First-principles data

| compound | functional | remark | result |
|---|---|---|---|
| gas-phase reaction [CuF]2 → 2 CuF | PBE0-D3(BJ) | not checked against measurements | Δ_dissH(298 K) 176.1 kJ/mol; ΔrS(298 K, 1 bar) 126 J/(mol K) |
| gas-phase reaction W2Br10 → 2 WBr5 | ωB97M-V//PBE0-D3(BJ) | not checked against measurements; spin-orbit coupling is treated only roughly; a ground state's spin is unsure | enthalpy change of dissociation at 298 K 57.6 kJ/mol |
| gas-phase reaction [Y(vinyl)3]2 → 2 Y(vinyl)3 | ωB97M(2)//PBE0-D3(BJ) | not checked against measurements | Δ_dissH(298 K) 212.1 kJ/mol |
| gas-phase reaction [GaCl2(OtBu)]2 → 2 GaCl2(OtBu) | ωB97M-V//PBE0-D3(BJ) | not checked against measurements | Δ_dissH(298 K) 249.9 kJ/mol; Gibbs free energy change of the reaction at 298 K and 1 bar 184 kJ/mol; Gibbs free energy change of the reaction at 500 K and 1 bar 138 kJ/mol; Gibbs free energy change of the reaction at 700 K and 1 bar 92 kJ/mol |
| gas-phase reaction Ta2Br10 → 2 TaBr5 | r2SCAN-D4//PBE0-D3(BJ) | not checked against measurements | enthalpy change of dissociation at 298 K 41.8 kJ/mol |
| gas-phase reaction [InMe2(OH)]2 → 2 InMe2(OH) | PBE0-D3(BJ) | not checked against measurements | Δ_dissH(298 K) 192.0 kJ/mol; ΔrS(298 K, 1 bar) 201 J/(mol K) |
| the gas-phase reaction [BMeCl2]2 → 2 BMeCl2 | ωB97M(2)//PBE0-D3(BJ) | not checked against measurements; the dimer is a loose pair | Δ_dissH(298 K) 10.5 kJ/mol |
| gas-phase reaction [Pb(OtBu)2]2 → 2 Pb(OtBu)2 | PBE0-D3(BJ) | not checked against measurements | Δ_dissH(298 K) 170.1 kJ/mol; ΔrS(298 K, 1 bar) 214 J/(mol K) |